Compound; Space group; System; Functional; Remark; Result
4H-SiC; -; defect pair of a vacancy on the C sublattice and a F dopant on a C site, 4H, q = +1, Cs symmetry; HSE06 at r²SCAN's lattice; -; d(F–Si) at the defect 1.632 Å
Si; -; defect pair of F at an interstitial site and substitutional Pt, net charge 0, C1 with pseudo-Cs symmetry; r2SCAN; -; "shortest defect bond length d_F-Si from a single-k-point calculation in the 64-site supercell 1.719 Å; net μ_spin 1 μ_B"
α-quartz SiO2; P3_221, #154; defect pair of a Sn dopant on a Si site and a F dopant on an O site, charge state +1, C1 symmetry; PBEsol at r²SCAN's lattice; -; d(F–Si) at the defect 1.597 Å
clean NiAl(110) surface; -; F atom (bonded to Si, and to Al of the surface) of intact adsorbed SiMe3F, adsorbed at a surface density of 1.08 × 10¹⁴ per cm²; r²SCAN+rVV10; -; "interatomic distance between bonded F and Si atoms 1.67 Å; fluorine–aluminum bond distance to the surface 2.07 Å; vertical position with respect to the top non-H surface atom prior to adsorption 2.2 Å"
clean NiSi(010) (Pnma setting, b the shortest axis); -; F atom (bonded to Si of the surface) of reacted SiF2 (split into FSi (on Ni and Si) and F (on Si)), adsorbed at a surface density of 0.89 × 10¹⁴ per cm²; r²SCAN+rVV10; "the thin slab distorts; the surface is metastable, as it has a lower form; other products may be lower"; "fluorine–silicon bond distance to the surface 1.61 Å; vertical position with respect to the top non-H surface atom prior to adsorption 1.6 Å"